Ni3Co4Ru [Pmmm], neutral nickel vacancy (VNi) (next to 8 Co, 2 Ni and 2 Ru), supercell size: 32 atoms by PBEsol -> density of states within about 0.4 eV of the Fermi level 1.441 states/eV per atom, spin polarisation near the Fermi level -29.60 %, net spin moment of the cell 32.56 μB, largest spin moment on one atom 1.724 μB
In8P5Sb3 [Cm], neutral indium vacancy (VIn) (site 2 of 8), pure-element reservoirs, 32-atom supercell by r2SCAN (remark: doubtful) -> defect formation energy 2.18 eV
Ge4Si3 [Cm], substitutional carbon on the germanium site (CGe) (site 6 of 8), 1 in every 24 substituted by r²SCAN+rVV10 (remark: doubtful: the cell isn't fully relaxed) -> substitution energy 1.77 eV
Cd2SeTe [Pmc21], (110) surface, 11.5 Å film by MACE-MPA-0 (machine-learned potential) -> surface energy 0.17 J/m2
Nb3B4 [C2/m], substitutional vanadium on the niobium site (7-fold site), 1 in every 15 substituted by HSE06 -> substitution energy 0.23 eV
Al2GaRu3 [Cmmm], neutral gallium-on-aluminum antisite defect (GaAl), pure-element reservoirs, 24-atom supercell by r2SCAN -> defect formation energy 0.77 eV
Cu2VS4 [P-42m], sheet, 2 layers by r²SCAN+D3(BJ) -> mean distance to the nearest neighbour 2.194 Å, height between the outermost atoms 7.396 Å, mean spacing of the layers 4.932 Å
KLiPdCl6 [P312] by PBEsol -> hole mass (harmonic mean over directions) 4.186 m_e, shear modulus (Hill average) 6.72 GPa, Young's modulus (Hill average) 17.57 GPa, elastic constant C11 28.44 GPa, elastic constant C12 11.53 GPa
MoWGe2Si2 [Amm2], (010) face, thickness t = 4.6 Å by N12 (remark: doubtful: it includes the strain energy of another functional's geometry) -> surface energy 2.23 J/m2
CdMgCa2Sr2P4 [Cm] by r2SCAN -> hole mass (harmonic mean over directions) 0.461 m_e, shear modulus (Hill average) 33.25 GPa, Young's modulus (Hill average) 81.47 GPa, energy of mixing from SrCaMgP2 and SrCaCdP2 in the Cmc21 structure -0.070 meV/atom, Poisson's ratio (Hill average) 0.225, longitudinal speed of sound in a polycrystal 5.232 km/s
TiBa2Se4, (100)-oriented film, ~7 Å thick, indexed on the ordered crystal's axes, outermost Se replaced by S by PBEsol (remark: doubtful: the gap is so narrow that the bands may be crossed or inverted) -> calculated band gap 0.06 eV
NiTaP [Pnma], neutral boron at an interstitial site (B(i)), supercell size: 24 atoms by r2SCAN -> largest shift of a host atom 0.285 Å
Ag3IrY4 [P4/mmm], (110) face, thickness t = 12.4 Å by HSE06 (remark: doubtful: it includes the strain energy of another functional's geometry) -> surface energy 1.01 J/m2
MnCu4Se4 [I-42m] by r²SCAN+rVV10 -> density of states within about 0.4 eV of the Fermi level 0.476 states/eV per atom, spin polarisation near the Fermi level 41.96 %, largest spin moment on one atom 3.877 μB
Sn3Si11C2 [P3m1], substitutional phosphorus on the silicon site (PSi) (site 10 of 11), 9.09% P doping by PBEsol -> density of states within about 0.4 eV of the Fermi level 0.230 states/eV per atom
Sc4RhGa3 [P4/mmm], (110) surface, 9.3 Å film by r2SCAN -> mean distance to the nearest neighbour 2.811 Å, distance between the film's outermost nuclei 7.232 Å, shortest distance between two atoms 2.592 Å